Calculated properties

Compound, Space group, System, Functional, Remark, Average volume per atom [Å^3/atom]
TiNi2Al3, P4/mmm, -, DFT (r2SCAN), -, 13
ZnSm2Y, P4mm, -, PET-OMat-S (machine-learned potential), -, 29
BaTiAs2, "P63/mmc, hexagonal", -, DFT (r2SCAN), -, 25
CsPbSb, "P63mc, hexagonal", -, DFT (LDA), -, 40
BaCaAuAs, "F-43m, cubic", -, TM, -, 27
GeSbTe3, "R3m, rhombohedral", -2.4% uniaxial strain along [1-100], optB88-vdW, -, 31
Sn3Ge5, I-42m, -, DFT (PBEsol), -, 22
InGaTe3, "Cmc21, orthorhombic", -, HSE06+D3(BJ), -, 30
YInS3, "Pnma, orthorhombic", -, DFT (LDA), -, 21
FeBe3, "P4/mmm, tetragonal", -1.6% uniaxial strain along [110], MACE-MPA-0 (machine-learned potential), not the ground state, 8
AlB4N5, I-4, at 6 GPa, DFT (PBEsol), -, 7
K2H6GeO6, "R-3, rhombohedral", -, optPBE-vdW, -, 10
MgHfAs2, "C2/m, monoclinic", -, PET-OMat-S (machine-learned potential), -, 21
NaZn2AlO4, "I-42m, tetragonal", -, r2SCAN+D4, -, 12
Nb5W, "C2/m, monoclinic", -, OFR2, -, 17
SrMgPt2Sn, "I-4m2, tetragonal", -, PET-MAD-S 1.6 (machine-learned potential), -, 22
ZrTiAg, "I4mm, tetragonal", -1% uniaxial strain along [100], hybrid DFT (HSE06), -, 19
wolframite-type gallium orthotantalate, -, +1.2% biaxial strain in the (001) plane, MACE-MPA-0+D3(BJ) (machine-learned potential), -, 11
Zn3In2O6, "R3m, rhombohedral", -, PET-OMat-S (machine-learned potential), -, 13
CsBrF2, "R-3m, rhombohedral", +0.75% biaxial strain in the (0001) plane, DFT (PBEsol), -, 23
Cd2MnSe3, P63mc, -, HISS, not the ground state, 28
In5N2P2As, R3m, -, DFT (PBEsol), -, 22
Rb2NbSeCl5, "I4mm, tetragonal", at 4 GPa, optB88-vdW, -, 25
Al4PtNi, "P2/m, monoclinic", -, r2SCAN-L, -, 14